Simulation summary

We ran r²SCAN+rVV10 on a surface Ru atom (bonded to 2 H and 9 Ru; level with the adsorbate-free surface's top heavy atom) beside the adsorbed product of the step SiH2Cl* → SiH2* + Cl* (earlier: SiH2Cl2 dissociates at its bond to Cl) on clean Ru(0001) surface (adsorbed at a surface density of 0.99 × 10¹⁴ per cm²) (remark: two H had left the Si atom beforehand, which the equation doesn't show; the product may have lower forms) and found that its shortest bond length Ru-H is 1.84 Å, its longest bond length Ru-H is 1.88 Å, its shortest bond length Ru-Ru is 2.59 Å and its longest bond length Ru-Ru is 2.74 Å.